Computed values

r2SCAN molecular dynamics predicts that the recoil ejection of MoO from the surface of MoS2 monolayer with S partially exchanged for O (0.7 × 10¹⁴ cm⁻²) (19.47 eV recoil along the outward surface normal applied to MoO as a unit, bridging ligands included, 5 Mo-S and 2 O-Mo surface bonds, Mo 1.63 Å beneath the topmost atom, 1.40 nm² supercell, T = 0 K, single MD trajectory) has a force on MoO at 98.91 fs (positive back toward the surface) of 1.53 eV/Å, a force on MoO at 118.22 fs (positive back toward the surface) of 2.59 eV/Å, a force on MoO at 140.23 fs (positive back toward the surface) of 1.90 eV/Å, a force on MoO at 166.65 fs (positive back toward the surface) of 1.54 eV/Å, a force on MoO at 199.31 fs (positive back toward the surface) of 0.68 eV/Å and a force on MoO at 238.52 fs (positive back toward the surface) of 0.52 eV/Å.